## TaMoS2Te2, W_Ta in a sheet, 1 in 6
DFT-HSE06 results
remark: doubtful
work function: 4.94 eV

## PtPdAgB [R3m, #160], (11-20) face, 7.7 Å film
DFT-r2SCAN results
surface energy: 1.44 J/m²

## PbSnSSe [Cm, #8], Te_Se (next to 2 Pb and 3 Sn), 1 in 6
r2SCAN+rVV10 results
theoretical widest gap near the Fermi level: 0.955 eV
theoretical gap between filled and empty levels: 0.955 eV

## diniobium carbide [P-3m1, #164], Ga_Nb, 1 in 18
BLYP results
density of states within about 0.4 eV of the Fermi level: 0.495 states/eV per atom

## Cd5HgTe6 [C2, #5], (100) face, 13.8 Å film
DFT-HSE06 results
electron affinity: 3.89 eV

## Co5Pd4Ni3 [Cm, #8], Co_Pd× (next to 4 Co, 2 Ni and 6 Pd), 36-atom cell, from the pure elements
DFT-PBEsol results
defect formation energy: -0.12 eV

## In2Sn7 [P-31m, #162]
DFT-r2SCAN results
volume: 27.3 Å³ per atom

## AcCuF6 [R-3m, #166], (11-20) face, 10.7 Å film
vdW-DF2 results
electron affinity: 8.39 eV